First-principles data

DFT-r2SCAN run on BeMg2C [R3m, rhombohedral] finished: ρ = 2.26 g/cm³, energy relative to competing phases = 174 meV atom⁻¹, cohesive energy per atom = 3.64 eV/atom, DOS at the Fermi level = 0.13 per eV per atom
DFT-r2SCAN run on SnGeSe2 [R3m] finished: ρ = 5.24 g/cm³, energy relative to competing phases = 33 meV atom⁻¹, cohesive energy per atom = 3.36 eV/atom
vdW-DF3-opt2 run on YTe3Se [P4/nmm, tetragonal] finished: ρ = 6.08 g/cm³, DOS at the Fermi level = 0.28 per eV per atom
r2SCAN+rVV10 run on Se11S [P2] finished: ρ = 4.67 g/cm³, energy relative to competing phases = 10 meV atom⁻¹, cohesive energy per atom = 2.72 eV/atom
DFT-HSE06 run on PtBP [Cmc21, orthorhombic], spin-restricted finished: ρ = 10.21 g/cm³
r2SCAN+U run on CuBe4O4F [P3m1] finished: ρ = 3.90 g/cm³, energy relative to competing phases = 8 meV atom⁻¹
r2SCAN+rVV10 run on K2Sn2O3 [I213] finished: ρ = 4.26 g/cm³, energy relative to competing phases = -50 meV atom⁻¹, cohesive energy per atom = 4.11 eV/atom [experiment: K2Sn2O3 (rhombohedral, R-3m): density 3.98 g/cm³]
r2SCAN+rVV10 run on Hf2LiS4 [Fd-3m, cubic] finished: ρ = 5.72 g/cm³, energy relative to competing phases = 9 meV atom⁻¹, cohesive energy per atom = 5.67 eV/atom, DOS at the Fermi level = 0.48 per eV per atom
DFT-r2SCAN run on Pd3EuSe4 [Pm-3n, cubic] finished: ρ = 7.51 g/cm³, energy relative to competing phases = -1 meV atom⁻¹, cohesive energy per atom = 3.95 eV/atom, DOS at the Fermi level = 0.65 per eV per atom
DFT-r2SCAN run on Nb3YO6 [P6322, hexagonal] finished: ρ = 6.03 g/cm³, energy relative to competing phases = -25 meV atom⁻¹, cohesive energy per atom = 7.04 eV/atom
DFT-r2SCAN run on Mo4Ta2C3N3 [Imm2, orthorhombic] finished: ρ = 10.92 g/cm³, energy relative to competing phases = 7 meV atom⁻¹, cohesive energy per atom = 6.95 eV/atom, DOS at the Fermi level = 0.13 per eV per atom
DFT-r2SCAN run on MgSnO2F2 [Pmma] finished: ρ = 5.05 g/cm³, cohesive energy per atom = 4.88 eV/atom
r2SCAN+rVV10 run on RbInI2 [Pnma] finished: ρ = 4.33 g/cm³, energy relative to competing phases = 14 meV atom⁻¹, cohesive energy per atom = 2.70 eV/atom
DFT-r2SCAN run on TbAs [Fm-3m] finished: ρ = 7.83 g/cm³, energy relative to competing phases = -292 meV atom⁻¹, DOS at the Fermi level = 0.08 per eV per atom
DFT-r2SCAN run on SnGaLaSrO6 [Pc, monoclinic] finished: ρ = 6.76 g/cm³, energy relative to competing phases = 24 meV atom⁻¹, cohesive energy per atom = 5.59 eV/atom
DFT-r2SCAN run on NbGaSi [I41/amd] finished: ρ = 6.86 g/cm³, energy relative to competing phases = -7 meV atom⁻¹, cohesive energy per atom = 5.13 eV/atom, DOS at the Fermi level = 0.17 per eV per atom